Calculated properties

the third transition state in the aqueous cleavage of the Ge-Si bond of GeH3-SiH3 (a cluster model of SiGe) by F⁻ with NH4⁺, 3 further explicit waters, etchant at 1 mol/L, its parts already together, direct path with no adduct; at this point: H transfer; ωB97M-V/SMD//B3LYP-D4; q_IAO(central Ge) 0.82 e; net atomic charge of the leaving Si from IAO population analysis -0.08 e
a Ge dangling bond (backed by two Si and one Ge) near the interface of SiO2 on relaxed Si0.5Ge0.5(001), 1.4 Å into the Si0.5Ge0.5 from interface 1, total charge 0, reaction: Ge-H + H2O → Ge-OH + H2; r²SCAN (remark: one path at one site in one model; not checked against measurements); initial-state energy relative to the isolated neutral passivated site and gas-phase H2O -0.05 eV; ΔE_TS relative to a lone neutral passivated DB and H2O gas 1.48 eV; E_final − [E(isolated neutral passivated site) + E(H2O, gas)] 0.35 eV
zircon (ZrSiO4), O vacancy paired with a La atom occupying a Zr lattice site, in its lowest form at each charge; HSE (remark: not checked against measurements); ΔV_rel (q = +1, E_F = E_V) 14.0 Å3; relaxation volume at charge +1, Fermi level at the bottom of the conduction band 18.4 Å3; formation energy shift per percent of tensile biaxial (001) strain, q = +1, at E_F = E_V -181 meV/%; strain derivative of the defect formation energy for uniaxial stress along [100] (tensile strain positive), charge state +1, E_F at the VBM, minimum over defect orientations -105 meV/%; max. dE_f/dε over orientations (uniaxial stress ∥ [100], tensile ε > 0, q = +1, E_F = E_VBM) -68 meV/%
wurtzite AlN (P63mc), vanadium (V, which isn't a vacancy) on Al's site, net spin 1 μB at charge +1 and 2 μB at charge 0; r²SCAN (remark: such values missed their lab check); reorganisation energy λ for q = +1, starting at the q = 0 equilibrium geometry 0.75 eV; Huang-Rhys parameter for charge state +1, from the relaxed geometry of charge state 0 8.3; energy of the effective phonon mode at charge +1, 1D configuration coordinate for the +1/0 transition 84 meV; reorganisation energy λ for q = 0, starting at the q = +1 equilibrium geometry 0.76 eV; Huang-Rhys parameter for charge state 0, from the relaxed geometry of charge state +1 8.7; energy of the effective phonon mode at charge 0, 1D configuration coordinate for the +1/0 transition 80 meV